Formula	Symmetry	Case	Theory	Remark	Result
SnCuO₂	P4mm, no. 99	2D slab, 1 layer	DFT-LDA	doubtful	density of states within about 0.2 eV of the Fermi level 0.264 states/eV per atom
CoCuSi₂	-	(010)-cut slab, about 11 Å thick (on the ordered crystal's own axes), with Li for the outermost Cu	rev-vdW-DF2	-	density of states within about 0.2 eV of the Fermi level 0.409 states/eV per atom
fluorite-type Al₂Cu (110)	Fm3̄m, no. 225	6.1 Å film	PBEsol+D3	doubtful	density of states within about 0.2 eV of the Fermi level 0.411 states/eV per atom
NiCu₅	C2/m, no. 12	-	RPBE	-	density of states within about 0.2 eV of the Fermi level 0.435 states/eV per atom
SrCu₂N₂ (110)	P2/m, no. 10	10.0 Å film	GGA-PBEsol	-	density of states within about 0.2 eV of the Fermi level 0.693 states/eV per atom
LaPt₂GeSi (010)	Pmm2, no. 25	10.8 Å film	GGA-PBEsol	-	density of states within about 0.2 eV of the Fermi level 0.454 states/eV per atom
Fe2CoPd	P4/mmm	-	GGA-PBE	-	density of states within about 0.2 eV of the Fermi level 0.690 states/eV per atom; mean Fermi velocity 3.477 10⁵ m/s; spin polarisation near the Fermi level -58.29 %; shear modulus (Hill average) 73.64 GPa; Young's modulus (Hill average) 193.6 GPa; elastic constant C11 274.9 GPa
Pd2GaSb	-	(100) film, about 7 Å thick (on the ordered crystal's own axes), with As for the outermost Sb	GGA-PBE	-	density of states within about 0.2 eV of the Fermi level 0.480 states/eV per atom
CoNiGeSi	Pmm2	(110) surface, 6.7 Å film	GGA-PBE	-	density of states within about 0.2 eV of the Fermi level 0.702 states/eV per atom
PtNiZn₂	-	(110)-cut slab, about 9 Å thick ({101} on the underlying tetragonal axes)	RPBE	-	density of states within about 0.2 eV of the Fermi level 0.406 states/eV per atom
TiMoN2	P-6m2	-	DFT-LDA	-	density of states within about 0.2 eV of the Fermi level 0.350 states/eV per atom; mean Fermi velocity 2.082 10⁵ m/s
niobium diselenide (NbSe₂)	P6₃/mmc, no. 194	2D slab, 5 layers	r²SCAN	-	density of states within about 0.2 eV of the Fermi level 0.841 states/eV per atom